Calculated properties

At the r2SCAN+rVV10 level, Fm-3m MgO(100) on R-3m RbYS2(0001) shows a work of separation of 0.135 J/m², a shortest distance across of 3.87 Å and an interface dipole of 0.115 eV.
At the r2SCAN+rVV10 level, Nb3Si2(100)/LaCuO2(11-20) (remark: this method failed a lab check: work of separation) shows a work of separation of 1.87 J/m².
According to r2SCAN+rVV10, ZrNi3(0001)/YAg(111) has a work of separation of 3.32 J/m², a shortest distance across of 2.58 Å and a contact potential of 1.29 eV.
At the r2SCAN+rVV10 level, BaI2(100)/SrSb2O6(10-12) shows a work of separation of 0.847 J/m², a shortest distance across of 2.68 Å and an interface dipole of 1.65 eV.
At the r2SCAN+rVV10 level, Pt(001) in contact with LaOBr(001) (remark: this method failed a lab check: a work of adhesion's change between two substrates) shows a work of separation of 0.600 J/m², a work of adhesion (at most twice the metal's surface energy) of 0.598 J/m² and a contact angle of 140 degrees.
At the r2SCAN+rVV10 level, Si3Ge(112) [diamond structure (110)]/YF3(010) shows a work of separation of 0.463 J/m², a shortest distance across of 1.70 Å and an interface dipole of 0.826 eV.
At the r2SCAN+rVV10 level, Fm-3m Cs2GeF6(111) on Fm-3m SrCl2(111), fit 2 shows a work of separation of 0.131 J/m², a shortest distance across of 3.23 Å and an interface dipole of -0.0996 eV.
According to r2SCAN+rVV10, SrMoO4(101)/WS2(0001) has a work of separation of 0.318 J/m², a shortest distance across of 2.83 Å and an interface dipole of -0.170 eV.
At the r2SCAN+rVV10 level, Pt(100)/Ti(10-11), fit 3 shows a work of separation of 6.84 J/m², a shortest distance across of 2.46 Å and a contact potential of 1.78 eV.
At the r2SCAN+rVV10 level, NbRu(101)/CeO2(110) (remark: this method failed a lab check: work of separation) shows a work of separation of 2.55 J/m².
At the r2SCAN+rVV10 level, SrCaGe(100)/KPrTe2(10-14) shows a work of separation of 0.705 J/m², a shortest distance across of 3.11 Å and an interface dipole of -0.958 eV.
According to r2SCAN+rVV10, ZrCoBi(110)/CuInS2(110) has a work of separation of 1.81 J/m², a shortest distance across of 2.25 Å and an interface dipole of -1.17 eV.
According to r2SCAN+rVV10, Mo(110)/Ta2N(10-10) has a work of separation of 4.41 J/m², a shortest distance across of 2.19 Å and a contact potential of 0.381 eV.
According to r2SCAN+rVV10, Fm-3m TaC(100) on I4/mcm Ir3Si(001) has a work of separation of 4.26 J/m², a shortest distance across of 2.08 Å and a contact potential of -1.56 eV.
At the r2SCAN+rVV10 level, Sn(100)/V3Si(111) shows a work of separation of 3.00 J/m², a shortest distance across of 2.74 Å and a contact potential of 0.321 eV.
At the r2SCAN+rVV10 level, R-3m Bi2Te3(0001) on I4/mcm KInTe2(100) shows a work of separation of 0.211 J/m², a shortest distance across of 3.71 Å and an interface dipole of -0.0141 eV.
According to r2SCAN+rVV10, Pm-3m TmAu(111) on R-3m As(0001) has a work of separation of 2.12 J/m², a shortest distance across of 2.68 Å and a contact potential of -1.72 eV.
At the r2SCAN+rVV10 level, I4/m Ti5Te4(110) on I4/m Nb5Te4(110), fit 2 shows a work of separation of 1.26 J/m², a shortest distance across of 2.71 Å and a contact potential of -0.0907 eV.
According to r2SCAN+rVV10, CuSbS2(001)/As2Te3(001) has a work of separation of 0.359 J/m², a shortest distance across of 3.05 Å and an interface dipole of -0.104 eV.
At the r2SCAN+rVV10 level, Ti2AlC(0001)/Ti3AlC2(0001) shows a work of separation of 4.70 J/m², a shortest distance across of 2.86 Å and a contact potential of 0.443 eV.
According to r2SCAN+rVV10, Im-3m Nb(100) on P21/m Nb2Se3(10-1) has a work of separation of 2.37 J/m², a shortest distance across of 2.57 Å and a contact potential of -1.28 eV.
According to r2SCAN+rVV10, GaSe(0001) [P63/mmc]/ZnO(0001)A has a work of separation of 0.562 J/m², a shortest distance across of 1.95 Å and an interface dipole of 0.0542 eV.
At the r2SCAN+rVV10 level, Ti2Se(010)/NbP(101) shows a work of separation of 3.99 J/m², a shortest distance across of 2.39 Å and a contact potential of -1.72 eV.
At the r2SCAN+rVV10 level, monoclinic Al2O3(100)/InGaAs2(001) [zincblende (100)] shows a work of separation of 0.520 J/m², a shortest distance across of 2.09 Å and an interface dipole of -0.793 eV.